Simulation summary

Crystal, Case, Theory, Remark, Result
non-crystalline Na2Si2O5, "one H2 molecule, at one cell's bottleneck, in a ring of 2 Na, 4 Si and 6 O atoms, centred 2.25 Å from the nearest atom of the undisturbed glass, closest contact H to O 2.10 Å, at the transition state", r2SCAN+rVV10, "a learned potential made the glass; one of the path's saddles is unconfirmed, so the barrier may be too low", harmonic wavenumber of the guest with the glass held still (highest mode) 4340 cm-1; harmonic wavenumber of the guest with the glass held still (2nd highest mode) 750 cm-1; harmonic wavenumber of the guest with the glass held still (3rd highest mode) 620 cm-1; harmonic wavenumber of the guest with the glass held still (4th highest mode) 460 cm-1; harmonic wavenumber of the guest with the glass held still (5th highest mode) 420 cm-1
non-crystalline Zr2Al2O7, "one H2 molecule, static structure, most stable location in one simulation box, center-to-nearest-atom distance in undisturbed glass: 2.08 Å, shortest contact: H···O 1.94 Å", r2SCAN+rVV10, "a learned potential made the glass; for the intact gas, which may also react with the glass", harmonic wavenumber of the guest with the glass held still (highest mode) 4040 cm-1; harmonic wavenumber of the guest with the glass held still (2nd highest mode) 1100 cm-1; harmonic wavenumber of the guest with the glass held still (3rd highest mode) 720 cm-1; harmonic wavenumber of the guest with the glass held still (4th highest mode) 660 cm-1; harmonic wavenumber of the guest with the glass held still (5th highest mode) 570 cm-1; harmonic wavenumber of the guest with the glass held still (6th highest mode) 530 cm-1
non-crystalline As2Se3, "one NO molecule, at the top of the barrier in one periodic cell's bottleneck, closest contact 2.17 Å between N of the gas and As of the glass, opening centred 1.89 Å from the nearest atom of the undisturbed structure", r2SCAN+rVV10, "a learned potential made the glass; the search can miss sites where the gas takes an electron or reacts; what the saddle joins is unconfirmed; the gas is partly an ion, which semilocal DFT favours", harmonic wavenumber of the guest with the glass held still (highest mode) 1570 cm-1; harmonic wavenumber of the guest with the glass held still (2nd highest mode) 430 cm-1; harmonic wavenumber of the guest with the glass held still (3rd highest mode) 210 cm-1; harmonic wavenumber of the guest with the glass held still (4th highest mode) 140 cm-1; harmonic wavenumber of the guest with the glass held still (5th highest mode) 110 cm-1
amorphous La2Si2O7, "one He atom, at one cell's lowest site, centred 2.55 Å from the nearest atom of the undisturbed glass, closest contact He to O 2.59 Å, at rest", r2SCAN+rVV10, a learned potential made the glass, harmonic wavenumber of the guest with the glass held still (highest mode) 290 cm-1; harmonic wavenumber of the guest with the glass held still (2nd highest mode) 230 cm-1; harmonic wavenumber of the guest with the glass held still (3rd highest mode) 190 cm-1